Within PBEsol+D3(BJ), the CsHg₂GaTe₄(001) surface (I222) (18.9 Å film) (remark: doubtful: it includes the strain energy of another functional's geometry) is found to have a surface energy per unit area of 0.3 J/m^2.
Within LDA, PbSnS₂ (R3m) is found to have a theoretical widest gap in the density of states around E_F of 0.512 eV and a theoretical HOMO-LUMO gap of 0.512 eV. Experimentally, PbSnS2 (Pnma) has an optical gap of 1.05 eV.
The (100) surface of In3Ga2As2Sb3 (I-4m2) (8.7 Å film) was studied in SOGGA (remark: doubtful: it includes the strain energy of another functional's geometry), where its surface energy per unit area equals 0.5 J/m^2.
the NiAgCu₂In₂(11-20) surface (P3m1) (4.4 Å film) was studied in HSE06, where its theoretical band gap equals 0.0 eV.
BeTl2SiTe4 (I-42m) was studied in PBEsol, where its B_0 equals 30 GPa.
Within PBEsol, the Nb₃B₂(101) surface (P4/mbm) (4.3 Å film) is found to have a surface energy per unit area of 3.6 J/m^2.
S substituting for Cl (site 2 of 2) in Ag4Cl3Br (I-42m) (1 in 12) was studied in PET-OMat-S (machine-learned potential) (remark: doubtful: it relaxed to a cell whose proportions differ from the given one's by over 8%), where its substitution energy E_sub equals 1.5 eV.
Within AM05, a Fe(Ta)× center in Ta₄FeP (P4/mcc) (24-atom cell, from the pure elements) (remark: doubtful: it includes the strain energy of another functional's geometry) is found to have a formation enthalpy of 1.2 eV.